Simulation summary

## MgHg2Te3 (space group I-4m2, no. 119), (1 0 0) facet, 9.2 Å film
LAK results
remark: doubtful: it includes the strain energy of another functional's geometry
surface energy: 0.2 J/m2

## GeSb2Se4, Sn incorporated on the Sb sublattice (Sn(Sb)) (site 2 of 2) in a sheet, 1 in 8
vdW-DF-cx results
remark: doubtful
net spin moment of the cell: 0.000 μB
largest spin moment on one atom: 0.000 μB